{"formula": "C hopping along O-Si⁴⁺-O in amorphous SiO2, model A (around 1: Si-O-Si 119° and 138°)", "xc": "PET-MAD (a learned potential)", "formation energy with the atom's chemical potential taken in crystalline Si [eV]": 3.88, "reaction energy of the hop [eV]": 0.813}
{"formula": "As substituting for Ge in an amorphous Ti₀.₅₀(Si,Ge)0.50 contact film on Si₀.₅Ge₀.₅ (sample 7, site 3, 1 Ti and 3 Si neighbors)", "xc": "a tunnelling model on r²SCAN (VASP, relaxed, k points: 4)", "log10 of the specific contact resistivity in Ω·cm²": -9.09}
{"formula": "a Σ17(223) grain boundary in Cu with Si in hole 1 and Si in hole 2", "xc": "PET-MAD (a learned potential)", "E_seg per defect [eV]": -0.0293, "specific grain-boundary energy [J/m2]": 0.677, "grain boundary expansion [Å]": 1.02}
{"formula": "chemisorbed O on 1 ML Be/Co(0001)", "xc": "PET-MAD (a learned potential)", "adsorption energy E_ads of O at 1/4 monolayer [eV]": -5.50, "ΔE_ads(O, 1/4 → 1/2 ML) [eV]": -5.58, "adsorption energy of oxygen on increasing the coverage from 1/2 to 1 ML [eV]": -4.75, "frequency of the oxygen vibration normal to the surface at 1/4 ML coverage [cm⁻¹]": 497}